SnAlGaNaAs3 (R3m) by r²SCAN -> modulus of rigidity (G) 24 GPa, Young modulus 60 GPa
HfGeBr4Cl2 (P1) by r²SCAN -> modulus of rigidity (G) 5 GPa, Young modulus 12 GPa
AlVO4 (aluminium orthovanadate) (P3121) by r²SCAN+U -> modulus of rigidity (G) 17 GPa, Young modulus 36 GPa
Er-Pt-Ga compound Er4Pt3Ga (Pmm2) by r²SCAN -> modulus of rigidity (G) 33 GPa, Young modulus 91 GPa
Cu2MgGeO4 (P2/m) by PBEsol -> modulus of rigidity (G) 63 GPa, Young modulus 167 GPa
mercury tantalum tungsten sulfide (Hg3TaW2S6) (Pmc21) by r²SCAN+rVV10 -> modulus of rigidity (G) 21 GPa, Young modulus 55 GPa
lithium scandium oxide (LiSc2O3) (C2/m) by r²SCAN -> modulus of rigidity (G) 74 GPa, Young modulus 186 GPa
Be2SiSe4 (I-4) by r²SCAN -> modulus of rigidity (G) 42 GPa, Young modulus 103 GPa